First-principles data

When the reaction CH3* + H* → CH4(g) (recombinative desorption) at two neighbouring rebonded atoms at a step's foot (Si-CH3 and Si-H) on otherwise clean, 2×1-reconstructed (001) face of silicon with rebonded steps of type SB (4.73 nm² cell) is calculated with r2SCAN+rVV10 (remark: this method missed its lab check on barriers; a structure isn't fully relaxed; its electronic state is in doubt; the steps were kept buckled, though a level form with spins is lower in some methods), the activation barrier is 2.86 eV.
We ran HSE06-D3(BJ)//r2SCAN+rVV10 on the reaction O-H* + Mo(NtBu)2(NMe2)2 → O-Mo(NtBu)2(NMe2)* + HNMe2 (Mo(NtBu)2(NMe2)2 = bis(tert-butylimido)bis(dimethylamido)molybdenum) at a full inhibitor layer of aniline (bound by aniline + OH* → C6H6N* + H2O; 4.5 per nm²) on a-Al2O3 with an OH site density of 7.2 sites/nm² (1.11 nm² cell) (remark: not checked against measurements; a surface atom is drawn up, over an unknown barrier; crowded by its periodic images; from a constrained structure, not a true saddle; one patch of a glass that a learned potential made; the slab has a lower form) and found that its activation barrier (from the adsorbed state) is 10.54 eV.
We ran r2SCAN+rVV10 on the reaction O-TaCl4* + BH3 → O-TaHCl3* + BH2Cl (ligand swap with a co-reactant; following O-H* + TaCl5 → O-TaCl4* + HCl; the grafted Ta is bonded to one O and one OH of the surface) on α-cristobalite SiO2(101) with 4.9 single silanols per nm² (1.63 nm² cell) (remark: not checked against measurements; the saddle may be that of another motion) and found that its activation barrier (from the adsorbed state) is 1.15 eV, its transition-state energy (relative to the separated reactants) is 0.28 eV, its reverse barrier (from the adsorbed products) is 0.41 eV and its overall barrier (largest rise from any state to a later one, desorption included) is 1.44 eV.
When the etch step (*Ge)3GeCl + HF(g) → (*Ge)3GeF + HCl(g) (HF replacing Cl) on Cl-terminated Ge(111) (one Cl per surface Ge atom) (1.25 nm² cell) is calculated with HSE06-D3(BJ)//r2SCAN+rVV10 with a ωB97M-V cluster correction (remark: r2SCAN+rVV10 missed its lab check on barriers), the activation barrier (from the adsorbed state) is 1.34 eV, the transition-state energy (relative to the separated reactants) is 1.22 eV and the reverse barrier (from the adsorbed products) is 1.04 eV.
When the etch step *HfBr2 + HBr(g) → *HfBr2-Br + H (on 1 O) (HBr splitting its H-Br bond; once the site has reacted with 2 HBr) on bare amorphous HfO2 (1.19 nm² cell) is calculated with rev-vdW-DF2//r2SCAN+rVV10 (remark: not checked against measurements; a barrierless path may exist; a higher saddle may lie on the way; one patch of a glass that a learned potential made), the activation barrier (from an intermediate) is 1.36 eV and the transition-state energy (relative to the separated reactants) is -0.19 eV.
When the reaction N-H* + SiMe2(NMe2)2 → N-SiMe2(NMe2)* + HNMe2 (SiMe2(NMe2)2 = bis(dimethylamino)dimethylsilane) on non-crystalline Si3N4 with 4.3 surface NH2 and 4.3 surface NH per square nanometer (1.16 nm² cell) is calculated with HSE06-D3(BJ)//r2SCAN+rVV10 (remark: r2SCAN+rVV10 missed its lab check on barriers; its edge-sharing tetrahedra may be unusually reactive; one patch of a glass that a learned potential made; the slab has a lower form), the activation barrier (from the adsorbed state) is 1.43 eV and the transition-state energy (relative to the separated reactants) is 0.61 eV.
We ran HSE06-D3(BJ)//r2SCAN+rVV10 on the reaction Si-H* + HfCl4 → Si-Cl* + HfHCl3 on Si0.5Ge0.5(100)-(2×1), with one H on each dimer atom (1.22 nm² cell) (remark: r2SCAN+rVV10 missed its lab check on barriers; one random arrangement of the alloy) and found that its activation barrier (from the adsorbed state) is 1.14 eV and its transition-state energy (relative to the separated reactants) is 0.39 eV.
We ran HSE06-D3(BJ)//r2SCAN+rVV10 on the reaction SiH2Cl2(g) → SiHCl2* + H* (dissociative adsorption) at the two atoms of one dimer (bare Si and bare Si) on clean Si(001)-(2×1) surface with a nearby C atom in the nearest equivalent top site without a bond to the reaction site (2.36 nm² cell) (remark: r2SCAN+rVV10 missed its lab check on barriers) and found that its activation barrier (from the adsorbed state) is 0.22 eV, its transition-state energy (relative to the separated reactants) is -0.38 eV, its reverse barrier is 2.23 eV and its overall barrier (largest rise from any state to a later one) is 0.22 eV.
We ran rev-vdW-DF2//r2SCAN+rVV10 on the reaction SiMe3(NMe2) → SiMe3* + NMe2* (dissociative adsorption) on clean w-ZnO(10-10) (1.34 nm² cell) (remark: r2SCAN+rVV10 missed its lab check on barriers) and found that its activation barrier (from the adsorbed state) is 0.73 eV and its transition-state energy (relative to the separated reactants) is -0.71 eV.
We ran rev-vdW-DF2//r2SCAN+rVV10 on the reaction OH* → O* + H* (decomposition of an adsorbed fragment; the group's H moves to a surface N atom that is three or more bonds from its site, and its O atom bonds to a surface Ga atom that is two bonds from its site) at two bonded surface atoms (Ga-OH and N-H) on otherwise clean GaN(10-10) surface (1.32 nm² cell) (remark: r2SCAN+rVV10 missed its lab check on barriers) and found that its activation barrier is 1.29 eV and its reverse barrier is 0.58 eV.